At the PET-OMat-S (machine-learned potential) level, ordered BaRuAs0.25P0.75 (space group I4mm, tetragonal) shows a maximum zone-centre vibrational frequency of the computational cell of 365.5 cm⁻¹ and an enthalpy of mixing ΔH_mix from the P4/nmm end members BaRuP and BaRuAs of 2.817 meV/atom.